Calculated properties

According to r²SCAN+rVV10, polar o-HfO2 with 6.25% of the cations replaced by La and 1.56% of the O sites left vacant as compensation (in-plane cell vectors of the polar phase's (111) plane scaled by -1% biaxial strain, own orientation of lowest energy, one special quasi-random Hf30La2O63 cell) has a volume per cation site of 33.44 Å³ and a (σxx + σyy)/2 with z along the plane normal, tensile positive of -3.6 GPa. According to r²SCAN+rVV10, cubic rocksalt (B1) Al0.75Sc0.25N with calcium and hafnium substituting 8.33% and 8.33% of the cations, respectively (0 GPa, Al28Sc12Hf4Ca4N48 quasirandom supercell, single configuration) has a volume per cation site of 19.86 Å³. According to r²SCAN+rVV10, La,W-codoped polar orthorhombic ZrO2 (Pca2₁) with 12.5% La and 6.25% W on the cation sites (stress-free, single Zr26La4W2O64 special quasirandom structure, collective polarization reversal through the nonpolar tetragonal intermediate) (remark: the tetragonal structure is distorted) has a volume per cation site (TS) of 35.76 Å³ and a computed energy gap (at the transition state) of 2.93 eV. At the r²SCAN+rVV10 level, zirconium-doped wurtzite Zn0.67Mg0.33O (2.08% of the cation sites) with 2.08% compensating cation vacancies (fully relaxed, one Zn30Mg16ZrO48 SQS, uniform switching through the layered hexagonal (P6_3/mmc) structure) shows a volume per cation site (TS) of 22.72 Å³, a lattice parameter ratio c/a of the transition-state structure of 1.346 and a computed energy gap (at the transition state) of 2.23 eV. At the r²SCAN+rVV10 level, Ca-Zr co-doped wurtzite Al0.75Sc0.25N with 8.33% Ca and 8.33% Zr on the cation sites (fully relaxed, one Al28Sc12Zr4Ca4N48 SQS, uniform switching through the layered hexagonal (P6_3/mmc) structure) shows a volume per cation site (TS) of 23.19 Å³, a lattice parameter ratio c/a of the transition-state structure of 1.270 and a computed energy gap (at the transition state) of 1.71 eV. At the r²SCAN+rVV10 level, antipolar orthorhombic Pbca HfO2 with cation fractions of 6.25% barium and 12.5% niobium (0 GPa, Hf26Nb4Ba2O64 quasirandom supercell, single configuration) shows a volume per cation site of 33.57 Å³. According to r²SCAN+rVV10, sphalerite-structure AlN:(Be,Zr) with 16.7 at.% Be and 16.7 at.% Zr relative to all cations (0 GPa, Al32Be8Zr8N48 quasirandom supercell, single configuration) has a volume per cation site of 21.48 Å³. According to r²SCAN+rVV10, Be-Si co-doped wurtzite GaN with 8.33% Be and 8.33% Si on the cation sites (fully relaxed, one Ga40Be4Si4N48 SQS, uniform switching through the layered hexagonal (P6_3/mmc) structure) has a volume per cation site (TS) of 21.33 Å³, a lattice parameter ratio c/a of the transition-state structure of 1.454 and a computed energy gap (at the transition state) of 2.05 eV. At the r²SCAN+rVV10 level, polar orthorhombic (Pca21) Hf0.25Zr0.75O2 with Si on 3.12% of the cation sites (stress-free, one quasi-random Zr24Hf7SiO64 cell, lowest unconstrained path found for polarization reversal in 32 formula units) shows a volume per cation site (TS) of 33.73 Å³ and a computed energy gap (at the transition state) of 4.57 eV. According to r²SCAN+rVV10, nonpolar layered hexagonal AlN in which the layers are held flat, calcium substitutes for 12.5% of the cations and 4.17% of the nitrogen sites are left empty to compensate (0 GPa, Al42Ca6N46 quasirandom supercell, single configuration) has a volume per cation site of 20.81 Å³ and a lattice constant ratio (c/a) of 1.274. At the r²SCAN+rVV10 level, Mg-Ti co-doped wurtzite GaN with 16.7% Mg and 16.7% Ti on the cation sites (Ga32Mg8Ti8N48 SQS (one configuration), (0001) film strained biaxially by 0%, homogeneous +P to -P or reverse switching through the layered hexagonal structure) shows a volume per cation site (TS) of 21.65 Å³, a lattice parameter ratio c/a of the transition-state structure of 1.486 and a computed energy gap (at the transition state) of 1.33 eV. According to r²SCAN+rVV10, the tetragonal phase of HfO2 (space group P42/nmc) with La substituting 12.5% of cation sites and charge-compensating vacancies on 3.12% of O sites, the dopants stacked in consecutive adjacent cation planes normal to the polar phase's a axis (σ = 0, Hf28La4O62 supercell) (remark: the tetragonal cell is distorted, and is tetragonal only on average) has a volume per cation site of 34.22 Å³. According to r²SCAN+rVV10, Si/Ti co-doped tetragonal ZrO2 (P42/nmc) with 3.12% Si and 3.12% Ti on the cation sites (0 GPa, Zr30SiTiO64 quasirandom supercell, single configuration) has a volume per cation site of 33.47 Å³. At the r²SCAN+rVV10 level, w-ZnS:Ca with Ca at 25% of cation sites (stress-free, single Zn36Ca12S48 special quasirandom structure, lowest-barrier path found without constraints for polarization reversal in 48 formula units) shows a volume per cation site (TS) of 43.29 Å³, a lattice parameter ratio c/a of the transition-state structure of 1.562 and a computed energy gap (at the transition state) of 2.56 eV. At the r²SCAN+rVV10 level, polar orthorhombic (Pca21) HfO2 with Nd on 6.25% of the cation sites and compensating vacancies on 1.56% of the O sites (clamped to the polar phase's (001) plane at 0% biaxial strain, in its own lowest orientation, one quasi-random Hf30Nd2O63 cell) shows a volume per cation site of 33.68 Å³ and a (σxx + σyy)/2 with z along the plane normal, tensile positive of 0.0 GPa. At the r²SCAN+rVV10 level, In:HfO2 in the non-polar Pbcn phase, with In on 6.25% of cation sites and compensating V_O on 1.56% of O sites (in-plane cell vectors of the polar phase's (001) plane scaled by -2% biaxial strain, own orientation of lowest energy, one special quasi-random Hf30In2O63 cell) shows a volume per cation site of 36.02 Å³ and a (σxx + σyy)/2 with z along the plane normal, tensile positive of -2.9 GPa. At the r²SCAN+rVV10 level, polar orthorhombic (Pca21) HfO2 with Ce on 12.5% of the cation sites (in-plane cell vectors of the polar phase's (001) plane scaled by 0% biaxial strain, own orientation of lowest energy, one special quasi-random Hf28Ce4O64 cell) shows a volume per cation site of 34.14 Å³ and a (σxx + σyy)/2 with z along the plane normal, tensile positive of 0.0 GPa. At the r²SCAN+rVV10 level, tetragonal (P42/nmc) Hf0.75Zr0.25O2 doped with 3.12 at.% Ge (cation basis) (0 GPa, Hf23Zr8GeO64 quasirandom supercell, single configuration) shows a volume per cation site of 33.06 Å³. At the r²SCAN+rVV10 level, cation–anion codoped Pca2₁ ZrO2 (Y on 6.25% of cation sites, H on 3.12% of anion sites) (0 GPa, one Zr30Y2O62H2 quasirandom supercell, spatially uniform +P to −P switching, cross-plane oxygen motion through Pbcm) shows a volume per cation site (TS) of 33.34 Å³ and a computed energy gap (at the transition state) of 4.53 eV. At the r²SCAN+rVV10 level, cubic rocksalt (B1) ZnS with 50% cadmium substitution on the cation sublattice (0 GPa, Zn24Cd24S48 quasirandom supercell, single configuration) shows a volume per cation site of 38.21 Å³. At the r²SCAN+rVV10 level, Mg-Hf co-doped wurtzite AlN with 8.33% Mg and 8.33% Hf on the cation sites (Al40Mg4Hf4N48 SQS (one configuration), (0001) film strained biaxially by 0%, homogeneous +P to -P or reverse switching through the layered hexagonal structure) shows a volume per cation site (TS) of 19.47 Å³, a lattice parameter ratio c/a of the transition-state structure of 1.410 and a computed energy gap (at the transition state) of 2.33 eV. At the r²SCAN+rVV10 level, wurtzite AlN with Mg on 6.25% of the cation sites and W on 2.08% of the cation sites (stress-free, one quasi-random Al44Mg3WN48 cell, lowest unconstrained path found for polarization reversal in 48 formula units) shows a volume per cation site (TS) of 21.54 Å³, a lattice parameter ratio c/a of the transition-state structure of 1.606 and a computed energy gap (at the transition state) of 2.10 eV. At the r²SCAN+rVV10 level, wurtzite GaN with Ca on 8.33% of the cation sites and Zr on 8.33% of the cation sites ((0001) film at 0% biaxial strain, one quasi-random Ga40Ca4Zr4N48 cell, lowest unconstrained path found for polarization reversal in 48 formula units) shows a volume per cation site (TS) of 24.48 Å³, a lattice parameter ratio c/a of the transition-state structure of 1.623 and a computed energy gap (at the transition state) of 2.04 eV. According to r²SCAN+rVV10, polar o-HfO2 with 6.25% of the cations replaced by Gd and 1.56% of the O sites left vacant as compensation (ε = +2% (biaxial), (001) film, Hf30Gd2O63 SQS supercell, uniform P reversal along the tetragonal-mediated path) (remark: the tetragonal structure is distorted; 4f levels left out) has a volume per cation site (TS) of 34.73 Å³ and a computed energy gap (at the transition state) of 4.30 eV.